Al2C3MgSi (Pnma)
functional: r2SCAN
volume: 11.0 A^3/atom

AlHf3LiNiPd2Sn2 (Imm2)
functional: r²SCANh
volume: 18.1 A^3/atom